* YScGa2N4 (P4/mmm, #123), in the YScIn2N4 lattice: r²SCAN mean nearest-neighbour distance 2.342 Å, ⟨dNN⟩ (Ga site, 6-fold coordination) 2.346 Å
* Sr2Ag3 (Immm, #71), in the Sr2Pd3 lattice: PBEsol mean nearest-neighbour distance 2.827 Å, average distance from the Ag site to its first coordination shell 2.933 Å
* W3Te4 (P6_3/m, #176), in the Nb3Te4 lattice: r²SCAN mean nearest-neighbour distance 2.756 Å, ⟨dNN⟩ (W site, 8-fold coordination) 2.858 Å
* 27R-silicon carbide, under uniaxial strain of +3% in the [1-100] direction, other dimensions fixed: HSE06 mean nearest-neighbour distance 1.894 Å, minimum first-shell coordination distance d_min of Si 1.892 Å, longest Si bond length in the first coordination shell 1.920 Å
* In2TaAsO8 (Cmmm, #65), in the Ga2TaAsO8 lattice: r²SCAN mean nearest-neighbour distance 1.839 Å, ⟨dNN⟩ (In site, 6-fold coordination) 2.035 Å
* beta-molybdenum digermanide (I4/mmm, #139), +4.5% [001]/[100] shear strain: r²SCAN mean nearest-neighbour distance 2.654 Å, minimum first-shell coordination distance d_min of Ge 2.650 Å, longest Ge bond length in the first coordination shell 2.800 Å
* Ba2Sb (Fm-3m, #225), in the Ba2As lattice: r²SCAN mean nearest-neighbour distance 3.397 Å, ⟨dNN⟩ (Sb site, 8-fold coordination) 3.397 Å
* Mg2CdO3 (I4/mmm, #139), in the Mg2ZnO3 lattice: PBEsol mean nearest-neighbour distance 2.026 Å, ⟨dNN⟩ (Cd site, 6-fold coordination) 2.152 Å
* Si (silicon) (Ia-3, #206), (110)-plane biaxial strain: +1.5%, cell clamped out of plane: r²SCAN mean nearest-neighbour distance 2.325 Å, minimum first-shell coordination distance d_min of Si 2.324 Å, longest Si bond length in the first coordination shell 2.425 Å
* Pd3InSnBi (R3), on the lattice of Au3InSnBi: r²SCAN mean nearest-neighbour distance 2.839 Å, ⟨dNN⟩ (Pd site, 8-fold coordination) 2.955 Å
* Sr2AlGeP (P21/m), on the lattice of Ca2AlGeP: r²SCAN mean nearest-neighbour distance 2.618 Å, average distance from the Sr site to its first coordination shell 3.101 Å
* Sr2YAuO6 (Fm-3m), on the lattice of Ba2YAuO6: r²SCAN mean nearest-neighbour distance 2.209 Å, ⟨dNN⟩ (Sr site, 12-fold coordination) 2.968 Å
* LiTlZrF6 (P312, #149), in the LiTlTiF6 lattice: r²SCAN mean nearest-neighbour distance 2.060 Å, ⟨dNN⟩ (Zr site, 6-fold coordination) 2.007 Å
* NbAs2 (niobium diarsenide) (C2/m, #12), (001)-plane biaxial strain: +1.5%, cell clamped out of plane: r²SCAN mean nearest-neighbour distance 2.637 Å, minimum first-shell coordination distance d_min of As 2.479 Å, longest As bond length in the first coordination shell 3.111 Å
* AgIn2PS2 (I-4m2, #119), in the AgIn2AsS2 lattice: r²SCAN mean nearest-neighbour distance 2.548 Å, ⟨dNN⟩ (P site, 4-fold coordination) 2.562 Å
* Ca5OSe4 (I-4m2), on the lattice of Cd5OSe4: HSE06 mean nearest-neighbour distance 2.544 Å, average distance from the Ca site to its first coordination shell 2.575 Å
* trigonal barium disilicide (P-3m1, #164), under uniaxial strain of -2.4% in the [11-20] direction, other dimensions fixed: r²SCAN mean nearest-neighbour distance 2.697 Å, minimum first-shell coordination distance d_min of Ba 3.285 Å, longest Ba bond length in the first coordination shell 3.321 Å
* CuAl5 (P2/m, #10), in the AgAl5 lattice: r²SCAN mean nearest-neighbour distance 2.783 Å, ⟨dNN⟩ (Cu site, 12-fold coordination) 2.814 Å
* Fe5NiGa2 (I4/mmm, #139), (100)-plane biaxial strain: -3%, cell clamped out of plane: r²SCAN mean nearest-neighbour distance 2.445 Å, minimum first-shell coordination distance d_min of Ni 2.445 Å, longest Ni bond length in the first coordination shell 2.535 Å
* Zr3C2 (R-3m), on the lattice of Ta3C2: r²SCAN mean nearest-neighbour distance 2.188 Å, average distance from the Zr site to its first coordination shell 2.214 Å
* NaCdP (F-43m), on the lattice of NaCdAs: r²SCAN mean nearest-neighbour distance 2.834 Å, ⟨dNN⟩ (P site, 8-fold coordination) 2.834 Å
* MgRh2CuB (P4/mmm, #123), in the MgRh2PtB lattice: r²SCAN mean nearest-neighbour distance 2.218 Å, ⟨dNN⟩ (Cu site, 2-fold coordination) 2.054 Å
* NiCu3Mg2 (P-3m1, #164), in the NiCu3Al2 lattice: r²SCAN mean nearest-neighbour distance 2.516 Å, ⟨dNN⟩ (Mg site, 12-fold coordination) 2.633 Å
* Ba5Te3SSe (Cm, #8), +3.6% [001]/[010] shear strain: HSE06 mean nearest-neighbour distance 3.312 Å, minimum first-shell coordination distance d_min of Ba 3.211 Å, longest Ba bond length in the first coordination shell 3.564 Å